First-principles data

Compound, Theory, Shortest bond from adsorbate Al to surface Ir [Å], Shortest bond from adsorbate Al to surface Al [Å], Al-C bond length within the adsorbate [Å], C-H bond length within the adsorbate [Å], C-C bond length within the adsorbate [Å]
Al(C₂H₅)/IrAl(110) with mixed Al/Ir termination, rev-vdW-DF2, 2.47, 2.90, 1.96, 1.10, 1.54